Simulation summary

acid hydrolysis of the Si–O bond in Si(OH)3-OTi(OH)3 (titanium silicate cluster model) with H3O⁺ in aqueous solution, microsolvated by 3 extra waters, 1 mol/L etchant, associative route
functional: ωB97M-V/C-PCM//B3LYP-D4
remark: this method missed its lab check; the change with temperature is unreliable; the metal has fewer neighbors than in many solids, so may react far more easily than its film; the metal may hold too few waters; forms with a further bridge, which can be much lower, were left out
log10 of the Eyring rate per bond in s⁻¹ (80 °C, 1 mol/L of etchant): 0.1
log10 of the Eyring rate per bond in s⁻¹ (160 °C, 1 mol/L of etchant): 0.3

the aqueous oxidation of the Ge-Si bond of Ge(OH)2F-SiH3 (a cluster model of SiGe) by H2O2, 3 further explicit waters, etchant at 1 mol/L, multistep oxidation
functional: ωB97M-V/C-PCM//B3LYP-D4
remark: this method missed its lab check; the change with temperature is unreliable; ωB97M-V's barriers for Ge and SiGe are far above those from measured etch rates
log10 of the Eyring rate per bond in s⁻¹ (80 °C, 1 mol/L of etchant): -1.5

water-induced Si–O bond scission in aqueous Si(OH)3-OSiH3 (a molecular model of SiO2), no further explicit waters, etchant at 1 mol/L, associative path
functional: ωB97M-V/C-PCM//B3LYP-D4
remark: this method missed its lab check; the change with temperature is unreliable
log10 of the Eyring rate per bond in s⁻¹ (80 °C, in pure water): -9.0
log10 of the Eyring rate per bond in s⁻¹ (160 °C, in pure water): -6.0

aqueous cleavage of the Si-O bond of SiH3-OSiH3 (a cluster model of hydrogen silsesquioxane) by water (helped by H3PO4), direct reaction in 1 M etchant without forming an adduct, 3 extra explicit solvent waters
functional: LC-ωPBE-D3(BJ)/SMD//B3LYP-D4
remark: this method missed its lab check; the change with temperature is unreliable
log10 of the Eyring rate per bond in s⁻¹ (80 °C, 1 mol/L of etchant): 0.8
log10 of the Eyring rate per bond in s⁻¹ (160 °C, 1 mol/L of etchant): 1.4

the aqueous cleavage of the Si-O bond of Si(CH3)3-OSi(CH3)3 by water, 3 further explicit waters, in pure water, direct path with no adduct
functional: LC-ωPBE-D3(BJ)/SMD//B3LYP-D4
remark: this method missed its lab check; the change with temperature is unreliable
log10 of the Eyring rate per bond in s⁻¹ (80 °C, in pure water): -13.0
log10 of the Eyring rate per bond in s⁻¹ (160 °C, in pure water): -10.1

aqueous cleavage of the Si-O bond of SiF2-O in the ring SiF2O(SiH2O)3 (a cluster model of SiO2) by F⁻, microsolvated by 3 extra waters, 1 mol/L etchant, associative route
functional: PBE0-D3(BJ)/SMD//B3LYP-D4
remark: this method missed its lab check; the change with temperature is unreliable
log10 of the Eyring rate per bond in s⁻¹ (80 °C, 1 mol/L of etchant): 4.5

the aqueous cleavage of the Si-O bond of Si(OH)F2-OSiH3 (a cluster model of SiO2) by acid hydrolysis with H3O⁺, 3 further explicit waters, etchant at 1 mol/L, associative path
functional: ωB97M-V/C-PCM//B3LYP-D4
remark: this method missed its lab check; the change with temperature is unreliable; probably too high, as the hydronium must stay beside the bond
log10 of the Eyring rate per bond in s⁻¹ (80 °C, 1 mol/L of etchant): -1.1
log10 of the Eyring rate per bond in s⁻¹ (160 °C, 1 mol/L of etchant): -0.5

reaction Ge(OH)3-OH + F⁻ (Ge–O cleavage, aq), microsolvated by 3 extra waters, 1 mol/L etchant, associative route
functional: PBE0-D3(BJ)/SMD//B3LYP-D4
remark: this method missed its lab check; the change with temperature is unreliable
log10 of the Eyring rate per bond in s⁻¹ (80 °C, 1 mol/L of etchant): 1.1